First-principles data

compound & space group & system & functional & surface formation energy [J/m2] \\
\hline
(111)-oriented Ti$_3$Ir$_3$Al$_2$ surface & P4/mmm, No. 123 & - & r²SCAN & 2.18 \\
(110)-oriented Y$_3$GaC surface & Pm$\bar{3}$m, No. 221 & - & r2SCAN+rVV10 & 1.42 \\
(10$\bar{1}$0)-oriented Mg$_2$Al$_7$ surface & P$\bar{3}$1m, No. 162 & - & GGA-PBEsol & 0.94 \\
KZnScTe3 & Cmcm & (041) surface & r2SCAN+rVV10 & 0.41 \\
(113)-oriented ThNi$_2$Sn$_2$ surface & P4/nmm, No. 129 & spin polarisation off & r²SCAN & 1.33 \\
(102)-oriented Ba$_2$Gd$_2$O$_5$ surface & P4mm, No. 99 & - & r²SCAN & 0.64 \\
(001)-oriented Ba$_4$BiS$_2$ surface & Cmcm, No. 63 & - & LDA & 0.55 \\
CsK4Bi4 & C2/m & (001) surface & r2SCAN+rVV10 & 0.25 \\